Simulation summary

With DFT (r2SCAN), we obtain for CaSiF6 (R-3, No. 148) a density of 2.80 g/cm³, an energy above competing phases of -65 meV/atom and a cohesive energy of 5.27 eV/atom. As measured, CaSiF6 (phase not stated) has a density of 2.662 g/cm³ (290.7 K). Calculations on Re2MnB2 (P4/mbm, No. 127) with DFT (PBE) yield a density of 14.54 g/cm³, an energy above competing phases of 105 meV/atom, a cohesive energy of 6.66 eV/atom and a states at Fermi level of 0.48 per eV per atom. Calculations on SiS2 (P3_121, No. 152) with r²SCAN+rVV10 yield a density of 2.41 g/cm³, an energy above competing phases of 119 meV/atom and a cohesive energy of 4.29 eV/atom. In experiments on SiS2 (Ibam), the density is 2020 kg/m³ (298 K) and the cohesive energy is 4.21 eV per atom (heats of formation). With r²SCAN+U+rVV10, we obtain for Fe2TeCl2 (I-4m2, No. 119) a density of 4.00 g/cm³. With DFT (r2SCAN), we obtain for PmLuO3 (R3c, No. 161) a density of 8.31 g/cm³ and an energy above competing phases of 32 meV/atom. With DFT (r2SCAN), we obtain for Li2TiSiO5 (P4/nmm, No. 129) a density of 3.11 g/cm³, an energy above competing phases of -16 meV/atom and a cohesive energy of 5.92 eV/atom. Calculations on Gd4Ag15In5 (P3m1) with DFT (r2SCAN) yield a density of 9.50 g/cm³, an energy above competing phases of 48 meV/atom, a cohesive energy of 3.18 eV/atom and a states at Fermi level of 0.33 per eV per atom. Calculations on Ba2SiTe4 (P2_1/m, No. 11) with DFT (r2SCAN) yield a density of 5.05 g/cm³ and a cohesive energy of 3.83 eV/atom. When it is measured, the density is 5.22 g/cm³ (monoclinic).